Mg$_2$Pd$_8$Sb (No. 12)
functional: r2SCAN
field gradient Vzz (Mg): -0.37 ×10²¹ V/m²
field gradient's asymmetry (Mg): 0.61
quadrupole coupling size (Mg): 1.78 MHz
highest NQR line (Mg): 0.503 MHz
field gradient Vzz (Sb): -8.90 ×10²¹ V/m²
field gradient's asymmetry (Sb): 0.30